{"compound": "Al3BSb4", "space_group": "#215", "method": "DFT-PBE", "cell length a [angstrom]": 5.996, "ρ_calc [g/cm^3]": 4.458, "average nearest-neighbor distance [angstrom]": 2.489, "minimum distance from Sb to its nearest neighbors [angstrom]": 2.376, "longest Sb bond length in the first coordination shell [angstrom]": 2.678}